Q: What does DFT-PBEsol give for tetragonal Sr2MgAl7 (P-4m2)?
A: The density of states within about 0.4 eV of the Fermi level is 0.276 states/eV per atom.

Task: estimate the DFT (r2SCAN) result for a Ge substitutional on Si in orthorhombic FeCoSi (Pnma) (1 in 8).
Answer: density of states within about 0.4 eV of the Fermi level 0.703 states/eV per atom, spin polarisation near the Fermi level -47.56 %, net spin moment of the cell 23.26 μB and largest spin moment on one atom 2.528 μB

Q: What does PBEsol+SOC give for tetragonal TaV2Ga (P4/mmm)?
A: The density of states within about 0.4 eV of the Fermi level is 0.863 states/eV per atom.

Q: What does DFT (LDA) give for N substituting for C (next to 4 Si) in Ge3Si11C2 (P1) (1 in 4)?
A: The density of states within about 0.4 eV of the Fermi level is 0.148 states/eV per atom.

Q: What does TPSS give for a Mg substitutional on Cd in rhombohedral CdSn2As2 (R-3m) (25% Mg)?
A: The density of states within about 0.4 eV of the Fermi level is 0.280 states/eV per atom.

Task: estimate the DFT (r2SCAN) result for the neutral B interstitial in tetragonal Pd5HgAs (P4/mmm) (28-atom cell).
Answer: density of states within about 0.4 eV of the Fermi level 0.264 states/eV per atom

Q: What does SG4 give for a Be substitutional on In in inverse perovskite Sc3InN (1 in 8)?
A: The density of states within about 0.4 eV of the Fermi level is 0.441 states/eV per atom.

Q: What does DFT (r2SCAN) give for Ga substituting for Ge in Ti3Ir2Ge3 (P-62m) (1 in 9)?
A: The density of states within about 0.4 eV of the Fermi level is 0.594 states/eV per atom.

Q: What does DFT-PBEsol give for a Ni substitutional on Pd (site 3 of 3) in trigonal Co11Pd3 (P3m1) (16.7% Ni)?
A: The density of states within about 0.4 eV of the Fermi level is 0.947 states/eV per atom, the spin polarisation near the Fermi level is -54.74 %, the net spin moment of the cell is 38.42 μB and the largest spin moment on one atom is 1.785 μB.

Q: What does DFT (r2SCAN) give for a Co substitutional on Sn in cubic IrSn2 (Fm-3m) (1 in 16)?
A: The density of states within about 0.4 eV of the Fermi level is 0.464 states/eV per atom, the spin polarisation near the Fermi level is -0.93 % and the largest spin moment on one atom is 2.239 μB.

Q: What does hybrid DFT (HSE06) give for an Ag substitutional on Pd in orthorhombic TaPd2 (Immm) (1 in 18)?
A: The density of states within about 0.4 eV of the Fermi level is 0.455 states/eV per atom.

Task: estimate the DFT (LDA) result for monoclinic Pd2PtCu2 (Pm).
Answer: density of states within about 0.4 eV of the Fermi level 0.869 states/eV per atom

Task: estimate the DFT (r2SCAN) result for a neutral Fe monovacancy (13-fold site) in hexagonal Fe6Al2B (P-62m) (27-atom cell).
Answer: density of states within about 0.4 eV of the Fermi level 0.490 states/eV per atom, spin polarisation near the Fermi level -47.65 %, net spin moment of the cell 40.88 μB and largest spin moment on one atom 2.701 μB

Task: estimate the DFT-PBEsol result for a Zn substitutional on Al (10-fold site) in monoclinic LaMn4Al8 (C2/m) (1 in 16) (remark: not the ground state).
Answer: density of states within about 0.4 eV of the Fermi level 0.770 states/eV per atom, spin polarisation near the Fermi level -7.33 %, net spin moment of the cell 16.42 μB and largest spin moment on one atom 2.147 μB

Task: estimate the DFT (LDA) result for tetragonal MgZr2As2 (P4/mbm).
Answer: density of states within about 0.4 eV of the Fermi level 0.572 states/eV per atom

Task: estimate the MGGAC result for neutral Nb on the As site in monoclinic Nb5SiAs2 (C2/c) (32-atom cell).
Answer: density of states within about 0.4 eV of the Fermi level 0.525 states/eV per atom